orthorhombic Mg₂CdSe₃ (Cmc2₁), Va_Se⁰ defect by r2SCAN+rVV10 -> total magnetic moment change ΔM upon vacancy formation 0.00 μ_B
orthorhombic AgSbS (Pnma), Va_S⁰ defect by r2SCAN meta-GGA -> total magnetic moment change ΔM upon vacancy formation 0.00 μ_B
orthorhombic V₃GaN (Cmcm), Va_N⁰ defect by DFT (PBEsol) -> total magnetic moment change ΔM upon vacancy formation 0.00 μ_B
tetragonal FeNi₄Pt₄ (I4/mmm), Va_Fe⁰ defect by r2SCAN meta-GGA -> total magnetic moment change ΔM upon vacancy formation -3.33 μ_B
triclinic MgZnNiMnTi₄O₁₂ (P1), Va_Ti⁰ defect by r2SCAN+U -> total magnetic moment change ΔM upon vacancy formation 0.00 μ_B
tetragonal Ag₂Cu₂O₃ (I4₁/amd), Va_O⁰ defect by r2SCAN meta-GGA -> total magnetic moment change ΔM upon vacancy formation 0.00 μ_B
tetragonal Zr₄N₅ (I4/m), Va_N⁰ defect by r2SCAN meta-GGA -> total magnetic moment change ΔM upon vacancy formation 0.88 μ_B
rhombohedral Y₃MnNi₈ (R3m), Va_Y⁰ defect by r2SCAN meta-GGA -> total magnetic moment change ΔM upon vacancy formation 1.59 μ_B
CuAu-ordered GaAlAs₂, Va_Ga⁰ defect by r2SCAN+rVV10 -> total magnetic moment change ΔM upon vacancy formation 2.59 μ_B
Tl2Cu2SnTe4 (Fmm2), neutral Cu vacancy by r2SCAN meta-GGA -> total magnetic moment change ΔM upon vacancy formation 0.00 μ_B
tetragonal Ce₃GeO₈ (I4̄2m), Va_Ce⁰ defect by r2SCAN meta-GGA -> total magnetic moment change ΔM upon vacancy formation 2 μ_B
rhombohedral Cu₄SnP₁₀ (R3m), Va_Cu⁰ defect by r2SCAN meta-GGA -> total magnetic moment change ΔM upon vacancy formation 0.00 μ_B
Ag2MgGeO4 (I-4), neutral Ge vacancy by r2SCAN meta-GGA -> total magnetic moment change ΔM upon vacancy formation 2 μ_B
Tb2Ir2In (C2/c), neutral Tb vacancy by r2SCAN meta-GGA (remark: 4f moments left out) -> total magnetic moment change ΔM upon vacancy formation 0.00 μ_B
Al2BiAs (I-42d), neutral Al vacancy by r2SCAN+rVV10 -> total magnetic moment change ΔM upon vacancy formation 0.00 μ_B
tetragonal Tm₃UPt₁₂ (P4/mmm), Va_U⁰ defect by r2SCAN meta-GGA (remark: 4f moments left out) -> total magnetic moment change ΔM upon vacancy formation -2.99 μ_B
monoclinic Cu₂NiO₄ (C2/c), Va_O⁰ defect by r2SCAN meta-GGA -> total magnetic moment change ΔM upon vacancy formation 0.00 μ_B
monoclinic SrRhPb (C2/m), Va_Sr⁰ defect by r2SCAN meta-GGA -> total magnetic moment change ΔM upon vacancy formation 0.00 μ_B
rhombohedral SrNi₄O₈ (R3̄m), Va_Ni⁰ defect by r2SCAN+U -> total magnetic moment change ΔM upon vacancy formation 0.00 μ_B
monoclinic CdZn₂Se₃ (Cc), Va_Cd⁰ defect by r2SCAN+rVV10 -> total magnetic moment change ΔM upon vacancy formation 0.00 μ_B
tetragonal SrTiN₂ (P4/nmm), Va_N⁰ defect by r2SCAN meta-GGA -> total magnetic moment change ΔM upon vacancy formation 0.00 μ_B
Li2MgSiO4 (Pc), neutral Si vacancy by r2SCAN meta-GGA -> total magnetic moment change ΔM upon vacancy formation 0.00 μ_B
scheelite hafnium germanate, Va_O⁰ defect by HSE06 hybrid DFT -> total magnetic moment change ΔM upon vacancy formation 0.00 μ_B
cubic Cs₂MnF₆ (caesium hexafluoromanganate(IV)) (Fm3̄m), Va_Mn⁰ defect by r2SCAN+U -> total magnetic moment change ΔM upon vacancy formation 1 μ_B